Within PBE0-D3(BJ)//ωB97X-D3(BJ), CF₃⁻ formation via Ge atom loss upon electron attachment to gas-phase Ge(CF₃) (remark: not checked against measurements; an atom's spin-orbit lowering may be too small) is found to have a thermochemical threshold Eth(0 K) of 0.98 eV.